Computed values

| compound | space group | method | bulk elastic modulus [GPa] | observed |
|---|---|---|---|---|
| monoclinic Mg9ScZr8N18 | #12 | r²SCAN | 188 | - |
| CrB-type ThCo | - | r²SCAN | 104 | - |
| ZrSiSe | P4/nmm | r²SCAN+rVV10 | 107 | bulk modulus = 80 GPa (tetragonal P4/nmm, 298 K, Birch-Murnaghan fit, B0' = 16, high-pressure synchrotron XRD) |
| orthorhombic NaAgMoO4 | #74 | r²SCAN | 68 | - |
| monoclinic V2W4O17 | #12 | r²SCAN | 51 | - |
| monoclinic Lu2MgHfO6 | #14 | r²SCAN | 160 | - |
| orthorhombic barium indate | #55 | r²SCAN | 100 | - |
| tetragonal Mn2RhAg | #123 | r²SCAN | 121 | - |
| hexagonal WOs3B6 | #187 | r²SCAN | 350 | - |
| triclinic KMnS2 | #2 | r²SCAN | 28 | - |
| BaSrC3 | P-1 | r²SCAN+rVV10 | 58 | - |
| tetragonal CuInSiS4 | #82 | r²SCAN+rVV10 | 50 | - |
| TiCo6Al | Fm-3m | r²SCAN | 181 | - |
| orthorhombic Mn4AlB4 | #71 | r²SCAN | 155 | - |
| Tl2Co5O10 | P-1 | r²SCAN | 77 | - |
| tetragonal In4Se5S | #119 | r²SCAN | 48 | - |
| tetragonal CdScTeS | #139 | r²SCAN | 45 | - |
| orthorhombic Cs2AuF | #62 | r²SCAN+rVV10 | 15 | - |
| cubic Cu2Se | Fm-3m | r²SCAN | 93 | - |
| Ga3AlO6 | P21/m | r²SCAN | 188 | - |
| orthorhombic Hf2TaNbC4 | #74 | r²SCAN | 287 | - |
| Tl11AgSr12Br24Cl12 | Cm | r²SCAN+rVV10 | 24 | - |
| rhombohedral Mg3Sc2Al8Te8S10 | #166 | r²SCAN | 22 | - |
| monoclinic Ba2Cu2ThS5 | #12 | r²SCAN | 53 | - |